Computed values

## bixbyite Dy₂O₃, native Dy interstitial (Dyᵢ)
r2SCAN with HSE06 band edges results
N_unpaired (excluding 4f, q = +3): 0.00
N_unpaired (excluding 4f, q = +2): 1
N_unpaired (excluding 4f, q = +1): 0.00
N_unpaired (excluding 4f, q = 0): 1
N_unpaired (excluding 4f, q = -1): 2

## (010)-oriented NaBr·2H₂O surface (P2₁/c), terminated by H (out of HO), with O (out of HO) and H beneath, from the bulk band edges
r2SCAN+rVV10 results
valence band maximum below the vacuum level: 6.3 eV